DFT results

When LaNaSe2 in #164 is calculated with r²SCAN, the atomic volume is 29 A^3/atom.
We ran LDA on Au2SrBa4O8 in #139 and found that its atomic volume is 16 A^3/atom.
We ran r²SCAN on PtRh2Co in #119 (on the lattice of RuRh2Pt) and found that its average nearest-neighbor distance is 2.698 Å and its ⟨d_NN⟩ (Co site, 12-fold coordination) is 2.707 Å.
When Sc3GaO in Pm-3m is calculated with r²SCAN, the room-temperature resistivity is 32 μΩ-cm.
When Hf3Sr2S8 in #12 (at 4 GPa) is calculated with HSE06, the computed minimum vertical band gap is 2.599 eV.
When Ba2MgCd3Ge4 in C222 (-1% biaxial strain in the (001) plane) is calculated with HSE06 (remark: doubtful), the average DOS within approximately ±0.2 eV of the Fermi level is 0.207 states/eV per atom.
We ran r²SCAN on BaNaN in I4mm (remark: doubtful) and found that its conduction-band effective mass is 0.21 mₑ.
When La6Cu2SiGeSe14 in P3 (-3.6% uniaxial strain along [1-100], other dimensions held) is calculated with PBEsol, the strain energy E_s is 10.51 meV per atom and the applied uniaxial stress (σ > 0 for tension) is -3.910 GPa.
We ran LDA on ZnGeO3 in Amm2 (+2% uniaxial strain along [010]) and found that its atomic volume is 14 A^3/atom.
When CuTl2PSe2 in I-4m2 is calculated with PBEsol, the formation energy from the elements is -0.1 eV per atom.
When TiCuGe in P-62m (on the lattice of TiPdGe) is calculated with r2SCAN-L, the average DOS within approximately ±0.2 eV of the Fermi level is 1.068 states/eV per atom.
We ran PET-OMAD-S (machine-learned potential) on Mg2SrCs2S4 in #12 and found that its atomic volume is 29 A^3/atom.